First-principles data

Cu3In5Sn (P3m1) | DFT-r2SCAN | shear elastic modulus 32 GPa | Young's modulus E 83 GPa
Co2O3 (R-3c, #167) | DFT-r2SCAN | mass density 6.54 g/cm3 | E_hull (compound itself excluded from the hull) -39 meV atom⁻¹ | cohesive energy 4.92 eV per atom [experimental value: Co2O3 (phase not stated): density 5.18 g/cm³ (288 to 298 K)]
Yb3SiO (Pnma, #62), (120)-oriented surface | r2SCAN+rVV10 | WF 2.92 eV
Ti2Mg3H (P63/mmc, #194), non-spin-polarized | DFT-r2SCAN | mass density 2.78 g/cm3 | cohesive energy 2.84 eV per atom | electronic DOS g(EF) 0.766 per eV per atom
Ga3NaO5 (C2/m, #12) | DFT-r2SCAN | formation enthalpy -2.06 eV per atom
MgPdTeO6 (P-31c) | DFT-r2SCAN | formation enthalpy -1.34 eV per atom
RuSc2Ge2 (C2/m, #12) | DFT-r2SCAN | formation enthalpy -0.83 eV per atom
WSr3O6 (R-3, #148) | r2SCANh, of the electrons alone, at long wavelengths | optical index n 1.867 | birefringence 0.035